Task: estimate the r2SCAN result for the B_Si-Cuᵢ complex in alpha-quartz silica (net charge 0 e).
Answer: mean Bader charge on 2 O atoms at 1.2 Å from the defect centre -1.58 e, Bader partial charge q on one oxygen atom lying 2.3 Å from the defect center -1.62 e, Bader partial charge q on one oxygen atom lying 2.5 Å from the defect center -1.62 e, Bader partial charge q on one silicon atom lying 2.7 Å from the defect center 3.25 e, Bader partial charge q on one silicon atom lying 2.8 Å from the defect center 3.25 e and Bader partial charge q on one oxygen atom lying 3.1 Å from the defect center -1.64 e

Q: What does r²SCAN ΔSCF on r²SCAN+rVV10 geometries give for an S atom (in a molecule with no bond to the surface; bonded to H and C) of intact adsorbed PhSH on Ru(0001) surface with a monolayer of hydrogen adsorbed at fcc hollow sites (adsorbed at a surface density of 0.99 × 10¹⁴ per cm²) (remark: not checked against measurements)?
A: The initial-state part of the S 2p3/2 shift (relative to S bonded to H and C in gaseous PhSH, after adding the adsorbate-free surface's work function) is 0.77 eV.